When rhombohedral ScGdTe2 in R-3m is calculated with SevenNet-0 (machine-learned potential), the ΔE_f is -1.32 eV/atom.